Calculated properties

Zn2PBr [I-42d] by DFT-r2SCAN -> structural energy difference, α-NaFeO2-type minus given structure 234 meV/atom
chalcopyrite P2SiZn by DFT-r2SCAN -> structural energy difference, α-NaFeO2-type minus given structure 430 meV/atom
OSeZn2 [I-42d] by DFT-r2SCAN -> structural energy difference, α-NaFeO2-type minus given structure 386 meV/atom
CdSnSb2 [I-42d] by r2SCAN+rVV10 -> structural energy difference, α-NaFeO2-type minus given structure 83 meV/atom
AgAlTe2 [I-42d] by r2SCAN+rVV10 -> structural energy difference, α-NaFeO2-type minus given structure 123 meV/atom